DFT results

CuZn2AlTe4 [I-42m], at 300 K | r²SCAN+rVV10 | frequency ω at which the normalized cumulative κ_L of 100 nm grains reaches 50%: 48 cm-1 | frequency ω at which the normalized cumulative κ_L of 100 nm grains reaches 90%: 97 cm-1
Er3O2F5 [Pnma], at 600 K | r2SCAN | frequency ω at which the normalized cumulative κ_L of 100 nm grains reaches 50%: 60 cm-1 | frequency ω at which the normalized cumulative κ_L of 100 nm grains reaches 90%: 206 cm-1